DFT results

1. BaMg2Bi2 (P-3m1), interstitial Ba, in the growth that favours it most: r²SCAN+rVV10 with HSE06 band edges (remark: further charges may be stable) defect formation energy at the valence band maximum (q = +2) 0.52 eV, defect formation energy at the valence band maximum (q = +1) 1.62 eV, defect formation energy at the valence band maximum (q = 0) 2.74 eV
2. Rb2Hg3S4 (Ibam), S on Hg's site, site 8g at 0 0.34 0.25, in the growth that favours it most: r²SCAN+rVV10 with HSE06 band edges (remark: further charges may be stable; From another starting structure this defect rearranged the whole cell, so a lower form exists, its energies are upper limits, and its levels may be wrong) defect formation energy at the valence band maximum (q = +2) -0.85 eV, defect formation energy at the valence band maximum (q = +1) -0.17 eV, defect formation energy at the valence band maximum (q = 0) 0.89 eV